DFT results

[r²SCAN on r²SCAN+rVV10 geometries] hydroxylated α-cristobalite SiO2(101) (single silanols, 4.9 OH/nm²), Sn atom (in C4H13N2Sn; bonded to H and 2 N, and to O of the surface) of the adsorbed product of the step O-Sn(NMe2)3* → O-SnH(NMe2)2* + MeN=CH2 (earlier: Sn(NMe2)4 binds at O-H and loses NMe2 as HNMe2), coverage 0.61 per nm² (remark: the product may have lower forms): ground-state partial charge on Sn from Bader analysis = 1.98 e, Bader charge of Sn with the core hole (hole charge included) = 2.22 e, increase in the adsorbate's Bader electron population with the core hole (an overestimate of the charge transfer) = 0.19
[r²SCAN ΔSCF] Ga2O3 with an amorphous structure, Ga atom (neighbours O at 1.83, 1.86, 1.88 and 1.95 Å; nearest metal Ga at 3.00 Å; 1.92 Å from the defect) at an O vacancy (charge +2; the missing O was bonded to 4 Ga; nearest metals Ga at 1.9 Å, Ga at 2.1 Å, Ga at 2.4 Å, Ga at 2.6 Å and Ga at 3.1 Å) (remark: not checked against measurements; a learned potential made the glass; without the cell's charged background, about 0.2 eV higher per unit of positive charge): ΔBE(Ga 2p) relative to the Ga mean in the defect-free film = 0.41 eV
[DD-PBE0] O-site N dopant in amorphous InGaZnO (In/Ga/Zn = 2/1/2), at an O site originally bonded to Ga at 1.78 Å, Ga at 1.91 Å, In at 2.15 Å, Fermi level at the conduction band minimum, against ½N2 and ½O2 (remark: a learned potential made the glass; not checked against measurements, and a related check on crystals missed; a single hole may be bound too weakly; one site in one model): formation energy in charge state 0 = 4.88 eV
[r²SCAN molecular dynamics] C [Fd-3m], C primary knock-on atom (PKA), bonded to 4 C, 184-atom cell at 0 K, kicked along [-1 -0.48 0.9], 16° from pointing at a bonded neighbour, on a line that passes 0.4 Å from the C atom 1.5 Å ahead, one trajectory after a recoil of 56.3 eV: potential energy relative to the perfect crystal at 270.8 fs = 24.12 eV
[RPBE] khatyrkite (Al2Cu), Zn dopant on an Al site (remark: not checked against measurements): algebraically smallest eigenvalue of P_ij, the elastic dipole tensor (positive if the crystal expands) = -1.0 eV, second-largest principal component of the elastic dipole tensor (positive if the defect expands the lattice) = 0.0 eV, elastic dipole tensor, max. principal value (> 0 for expansion) = 0.8 eV
[PBEsol + dilute-defect thermodynamics] HfSi2 [Cmcm], antisite Si on the Hf sublattice (remark: not checked against measurements): effective defect formation energy in the stoichiometric compound at low temperature = 1.68 eV
[r²SCAN+rVV10//rev-vdW-DF2] an adlayer of TiCp on Al-terminated γ-TiAl(110), 1.37 nm² cell (remark: not checked against measurements; at best metastable in rev-vdW-DF2; a forced packing, past saturation; the slab's lower magnetic state isn't used): E_f per adsorbate at 5.8 nm⁻² (average, referenced to Ti(s), CH4(g) and H2(g)) = 5.87 eV
[r²SCAN+rVV10] hydroxylated wurtzite ZnO(0001) (5.6 bridging OH/nm²), surface Zn atom (bonded to 4 O; 1.2 Å below the adsorbate-free surface's top heavy atom; one of 4 alike) beside reacted SiMe3Cl (split into C3H9Si (on O) and Cl (on Zn)), coverage 0.92 per nm² (remark: the slab has an unscreened polarization field; other products may be lower): shortest Zn–O bond length = 1.98 angstrom, maximum bond distance r_max(Zn–O) = 2.13 angstrom
[PBE0-D3(BJ)//ωB97X-D3(BJ)] SiH(CH3)3 + AlCl3 → SiHCl(CH3)2 + Al(CH3)Cl2 (gas-phase ligand exchange) (remark: not checked against measurements): activation enthalpy ΔH‡ at 298 K for the singlet pathway from isolated reactants = 96.3 kJ mol⁻¹
[a collision-limit estimate on ωB97M(2)//PBE0-D3(BJ)] gas-phase reaction Ru(CO)4(py) → Ru(CO)4 + pyridine, py: pyridine (remark: not checked against measurements): common logarithm of an upper bound on the high-pressure-limit rate constant in s⁻¹ at 200 °C = 5.7, common logarithm of an upper bound on the high-pressure-limit rate constant in s⁻¹ at 300 °C = 7.9, common logarithm of an upper bound on the high-pressure-limit rate constant in s⁻¹ at 400 °C = 9.5
[PBEsol + Landauer transport] Σ5 (310)[001] symmetric tilt grain boundary of Cu3Au-type Al3Sc with substitutional Ti on Al sites, 1.89 solute atoms per nm² (remark: the same calculation in r2SCAN missed its lab check on pure metals' clean boundaries; what a magnetic solute adds depends strongly on the functional; the functionals differ on the solute's moment; may not be converged; its magnetic state is unsure): spin-up specific resistance = 3.70 fΩ m², spin-down resistance-area product = 3.70 fΩ m²
[r²SCAN+rVV10] polar Pca2₁ phase of ZrO2 with 3.12 cat.% Gd and F on 1.56% of anion sites, stress-free, one quasi-random Zr31GdO63F cell: effective coordination number around Gd = 6.9, average bond distance of Gd to its bonded neighbors = 2.280 angstrom, effective coordination number around Zr = 6.7, average bond distance of Zr to its bonded neighbors = 2.147 angstrom, effective coordination number around O = 3.4, average bond distance of O to its bonded neighbors = 2.148 angstrom
[DD-PBE0] substitutional Cl on the O site in amorphous Ga-Zn-O (Ga:Zn = 5:1), at an O site originally bonded to Ga at 1.87 Å, Ga at 1.93 Å, Ga at 1.95 Å (remark: a learned potential made the glass; not checked against measurements; one site in one model; includes a lasting rearrangement of the glass): trap depth E_c − E_t (+/-) = 0.50 eV
[DD-RSH-CAM] molybdenite (MoS2) [P63/mmc], Cl dopant on a S site (remark: this method missed its lab check): highest stable charge q = 1 e
[ωB97X-D3(BJ)] TS of the ligand exchange InCl3(g) + Si2H6(g) → InHCl2(g) + SiH3SiH2Cl(g), singlet path: imaginary frequency ν‡ (absolute value) = 333 cm-1, r(In–Si) for the extra bond linking the two reactants = 3.09 angstrom, In-Si Mayer bond order (extra bond between the reactants) = 0.17, sum of Hirshfeld charges on the atoms of the first reactant = -0.04 e
[HSE06-D3(BJ)//r²SCAN+rVV10] fluorinated (111) facet of bixbyite In2O3 carrying 3.4 F per square nanometre, ligand transfer F* + Sn(acac)2 → acac* + SnF(acac), which hands acac to a top In atom (originally bonded to 3 O and 3 F), 1.78 nm² cell (remark: not checked against measurements): E_ads before reaction (negative = bound) = -1.59 eV, reaction energy before product desorption, relative to the separated reactants = -2.12 eV, energy of reaction from isolated reactants to desorbed products, with the surface in its most stable structure found = -0.65 eV